DFT results

* Lu2O2Te (space group P-3m1), -1% biaxial strain in the (10-10) plane: GGA-PBEsol E_strain 2.377 meV atom⁻¹, direction-averaged in-plane stress σ_ip (positive for tension) -2.213 GPa
* CuPbAsO4 (space group P-1, no. 2), biaxially strained by +0.75% in the (001) plane: r²SCAN (remark: doubtful: a label or description may not fit the structure that was computed) E_strain 0.340 meV atom⁻¹, direction-averaged in-plane stress σ_ip (positive for tension) 0.551 GPa
* monoclinic magnesium tungstate, biaxially strained by +0.8% in the (001) plane: r²SCAN E_strain 1.127 meV atom⁻¹, direction-averaged in-plane stress σ_ip (positive for tension) 2.039 GPa
* SO3 (space group P21/c), +2% biaxial strain in the (010) plane: r²SCAN+rVV10 E_strain 0.903 meV atom⁻¹, direction-averaged in-plane stress σ_ip (positive for tension) 0.516 GPa
* KTaO3 (space group Pm-3m), -2.4% uniaxial strain along [001]: vdW-DF-C09 E_strain 11.15 meV atom⁻¹, uniaxial normal stress (compression negative) -12.09 GPa
* YScInN3 (space group P3m1, no. 156), biaxially strained by -3% in the (0001) plane, cell otherwise fixed: r²SCAN E_strain 37.60 meV atom⁻¹, direction-averaged in-plane stress σ_ip (positive for tension) -16.21 GPa
* Sr2CN2F2 (space group P-3m1, no. 164), +1% strain along [1-100], no Poisson relaxation: optPBE-vdW E_strain 0.317 meV atom⁻¹, uniaxial normal stress (compression negative) 0.907 GPa
* MgZn2O3 (space group P3m1), +3% biaxial strain in the (0001) plane: PET-OMAD-S+D3(BJ) (machine-learned potential) E_strain 15.48 meV atom⁻¹, direction-averaged in-plane stress σ_ip (positive for tension) 7.048 GPa